We ran HSE06 on CrCu2Pd (space group P4/mmm) and found that its elastic constant C13 is 107.2 GPa, its elastic constant C33 is 150.3 GPa, its elastic constant C44 is 77.75 GPa, its largest spin moment on one atom is 3.938 μB, its Poisson's ratio (Hill average) is 0.324 and its longitudinal speed of sound in a polycrystal is 4.652 km/s. When Ba2HgAuAs2 (space group P-6m2) is calculated with r2SCAN, the lowest optical phonon at the zone centre (negative if imaginary) is -48.92 cm⁻¹.